Ca-alloyed BaTiO₃ perovskite with 2 Ca on the Ba sublattice per 8 formula units (single SQS, relaxed to zero stress) was studied in PBEsol (remark: not checked against measurements; the perovskite cell's tilts and polarity may come from its cation order), where its energy of formation from the perovskites, 0.75 BaTiO₃ + 0.25 CaTiO₃ equals 94.7 meV per formula unit.